Calculated properties

[PET-MAD-S 1.6 (machine-learned potential)] Ag2CuAsSe4 (Ama2): transverse elastic wave velocity in the polycrystal = 1.248 km s⁻¹, θD from the mean sound velocity = 146.1 K
[PBEsol] Y6IrO12 (yttrium iridium oxide) (R-3), [0001] axis strained uniaxially by +1.5%: average volume per atom = 13.3 Å³/atom
[PET-OMat-S (machine-learned potential)] intermetallic Fe2Al3Ga (C2) (remark: without LO-TO splitting): highest optical phonon frequency at Γ = 462 1/cm
[PET-OMat-S (machine-learned potential)] intermetallic NbTa2Fe3 (P4/mmm): heat of formation = -0.11 eV atom⁻¹